DFT results

At the GGA-PBE level, a 2D form of gallium telluride shows an electron affinity (EA) of 3.88 eV.
At the GGA-PBEsol level, a 2D form of tin monoxide (biaxial strain ε_∥ = -0.8%) shows an electron affinity (EA) of 3.05 eV.
At the HSE level, a 2D form of zirconium diselenide shows an electron affinity (EA) of 5.02 eV.
At the GGA-PBEsol level, a 2D form of YLuCl6 shows an electron affinity (EA) of 3.20 eV.